crystal; symmetry; system; theory; remark; result
Bi1 Cs1 O5 Sr2; #71; -; G0W0+BSE; -; binding energy of the lowest direct exciton 0.952 eV
M-type LuTaO4; #15; -; HSE06+BSE; doubtful; "binding energy of the lowest direct exciton 0.812 eV; energy of the lowest bright exciton 5.301 eV; refractive index at 589 nm with excitons 2.187"
alpha-MgCl2; R-3m; sheet, 1 layer; HSE06+BSE; -; "binding energy of the lowest direct exciton 1.844 eV; energy of the lowest bright exciton 5.654 eV"
ZrS3; P21/m; sheet, 1 layer; HSE06+BSE; -; "binding energy of the lowest direct exciton 0.590 eV; energy of the lowest bright exciton 1.710 eV"
CsAuSe2S; C2/c; (001) surface, 3.5 Å film; HSE06+BSE; -; "binding energy of the lowest direct exciton 2.373 eV; energy of the lowest bright exciton 1.097 eV"
NaLuSe2; R-3m; (11-20) surface, 4.0 Å film; HSE06+BSE; doubtful; "binding energy of the lowest direct exciton 1.639 eV; energy of the lowest bright exciton 2.347 eV"
Fe1 Ge1 Hf1; #129; (001) facet, 6.2 Å film; HSE06+BSE; -; "binding energy of the lowest direct exciton 0.300 eV; energy of the lowest bright exciton 0.840 eV"
Cd2 S1 Se1; #59; (100) facet, 3.9 Å film; HSE06+BSE; -; "binding energy of the lowest direct exciton 0.797 eV; energy of the lowest bright exciton 1.064 eV"
S6 Sn2 Zr1; #162; 2D sheet, 1 layer; G0W0+BSE; -; "binding energy of the lowest direct exciton 0.737 eV; energy of the lowest bright exciton 1.780 eV"
Ca1 Mg1 P2 Se6; #146; 2D sheet, 1 layer; HSE06+BSE; -; "binding energy of the lowest direct exciton 0.943 eV; energy of the lowest bright exciton 2.622 eV"
Al1 F2 Ga1 S2; #6; -; HSE06+BSE; -; "binding energy of the lowest direct exciton 0.635 eV; energy of the lowest bright exciton 4.547 eV; refractive index at 589 nm with excitons 2.103"
SrMgH4; Cmc21; (010) surface, 6.6 Å film; HSE06+BSE; -; "binding energy of the lowest direct exciton 1.456 eV; energy of the lowest bright exciton 3.000 eV"
Mo2 S1 Se1 Te2; #8; 2D sheet, 1 layer; HSE06+BSE; -; "binding energy of the lowest direct exciton 0.460 eV; energy of the lowest bright exciton 1.432 eV"
MgO2; Pa-3; -; HSE06+BSE; -; "binding energy of the lowest direct exciton 3.404 eV; energy of the lowest bright exciton 5.699 eV; refractive index at 589 nm with excitons 1.729"
Ga1 In1 S1 Se1; #156; 2D sheet, 2 layers; HSE06+BSE; -; "binding energy of the lowest direct exciton 0.378 eV; energy of the lowest bright exciton 1.732 eV"
Na2 O6 Te1 Ti1; #146; -; HSE06+BSE; -; "binding energy of the lowest direct exciton 1.060 eV; energy of the lowest bright exciton 3.554 eV; refractive index at 589 nm with excitons 2.042"
Zn2ZrTiSn2O10; Cm; -; G0W0+BSE; -; "binding energy of the lowest direct exciton 1.103 eV; energy of the lowest bright exciton 3.986 eV; refractive index at 589 nm with excitons 2.015"
Ba3 O9 Sc4; #166; -; HSE06+BSE; -; "binding energy of the lowest direct exciton 0.777 eV; energy of the lowest bright exciton 4.757 eV; refractive index at 589 nm with excitons 2.097"
Br3 In1; #12; 2D sheet, 1 layer; G0W0+BSE; -; "binding energy of the lowest direct exciton 1.781 eV; energy of the lowest bright exciton 3.829 eV"
CdO; P63/mmc; (0001) surface, 4.7 Å film; HSE06+BSE; -; "binding energy of the lowest direct exciton 0.598 eV; energy of the lowest bright exciton 1.242 eV"
Cs1 O5 Sb1 Sr2; #71; -; G0W0+BSE; -; "binding energy of the lowest direct exciton 0.839 eV; reflectance at 589 nm 9.648 %; refractive index at 589 nm 1.901"
Mo1 S2 Se2 W1; #12; 2D sheet, 1 layer; HSE06+BSE; -; "binding energy of the lowest direct exciton 0.523 eV; energy of the lowest bright exciton 1.683 eV"
H6 Na2 Pd1; #225; (111) facet, 4.2 Å film; HSE06+BSE; -; binding energy of the lowest direct exciton 2.264 eV
Mo1 S3 Se1 W1; #26; 2D sheet, 1 layer; HSE06+BSE; -; "binding energy of the lowest direct exciton 0.524 eV; energy of the lowest bright exciton 1.768 eV"